Computed values

Calculations on Mg2Cd2HgTe5 (R3m) (at 3 GPa) with HSE yield a volume change of -6.474 %.

With r²SCAN, we obtain for MgZn₂F₆ (P3̄1m) (8 GPa) a volume change of -6.412 %.

With r²SCAN, we obtain for CdZn₃SeTe₃ (R3m) (2 GPa) a volume change of -3.595 %.

With GGA-PBEsol, we obtain for Rb₂Cd₂F₄BrCl (I4mm) (2 GPa) a volume change of -10.70 %.

With HSE, we obtain for InGa₄PAs₄ (R3m) (3 GPa) a volume change of -3.816 %.

Calculations on Mn₂CoZn (P4mm) (5 GPa) with r²SCAN yield a volume change of -6.228 %.

With r²SCAN, we obtain for Mn2N (P63/mmc) (at 2 GPa) a volume change of -0.576 %.

Calculations on germanium tetrafluoride (I4̄3m) (4 GPa) with HSE06+D3 (remark: doubtful: two programs disagree under rVV10) yield a volume change of -20.10 %.

Calculations on ScAgSeTe (R3̄m) (1.5 GPa) with r²SCAN yield a volume change of -2.291 %.

Calculations on RbLiSnCl₆ (P312) (1 GPa) with r²SCAN yield a volume change of -5.776 %.

Calculations on Hg7Se6Te (R3m) (at 1 GPa) with r²SCAN yield a volume change of -1.955 %.

Calculations on tetragonal Fe2B (I4/mcm) (at 8 GPa) with r²SCAN yield a volume change of -3.061 %.

Calculations on Na₃Hg₂In₃Te₈ (P4̄) (1.5 GPa) with HSE yield a volume change of -4.837 %.

Calculations on C₆N₆O₃ (P6₃/m) (2 GPa) with r2SCAN+D3(BJ) yield a volume change of -10.36 %.

With GGA-PBEsol, we obtain for SnGe₃S₂Se₂ (R3m) (3 GPa) a volume change of -5.159 %.

Calculations on GeSi₂ (I4₁/amd) (0.5 GPa) with r²SCAN yield a volume change of -0.554 %.

With r²SCAN, we obtain for V₃Cu₂ (I4/mmm) (3 GPa) a volume change of -1.534 %.

With GGA-PBEsol, we obtain for Ga₃BP₄ (R3m) (5 GPa) a volume change of -4.638 %.

Calculations on Be5Se2Te3 (I-4m2) (at 6 GPa) with r²SCAN yield a volume change of -7.460 %.

With r²SCAN, we obtain for V₃Mo₂ (R3̄m) (12 GPa) a volume change of -4.742 %.

With HSE06+D3, we obtain for CdAt2 (R-3m) (at 1.5 GPa) a volume change of -8.101 %.

Calculations on La₂Ge₂Se (R3̄m) (6 GPa) with r²SCAN yield a volume change of -7.413 %.

Calculations on Ga₄SnSb₂Te (I4̄2m) (8 GPa) with r²SCAN yield a volume change of -11.62 %.

Calculations on HfZrTiSe6 (P312) (at 1 GPa) with r2SCAN+D3(BJ) yield a volume change of -2.866 %.

Calculations on HgZn₃SeTe₃ (R3m) (1 GPa) with r²SCAN yield a volume change of -1.927 %.

Calculations on In₄BiSb₃ (I4mm) (1.5 GPa) with r²SCAN yield a volume change of -5.079 %.

Calculations on SnSi₃ (P3m1) (2 GPa) with r²SCAN yield a volume change of -2.440 %.

Calculations on VRu₂Zn (P4/mmm) (8 GPa) with r²SCAN yield a volume change of -3.086 %.

Calculations on Au₅Sn (R32) (20 GPa) with r²SCAN yield a volume change of -10.48 %.

With GGA-PBEsol, we obtain for Nb2Ni3Co (R-3m) (at 2.5 GPa) a volume change of -1.003 %.

Calculations on gamma'-molybdenum monocarbide (12 GPa) with r²SCAN yield a volume change of -3.109 %.

With r²SCAN, we obtain for Rh₂PdZn₃ (P4/mmm) (12 GPa) a volume change of -5.551 %.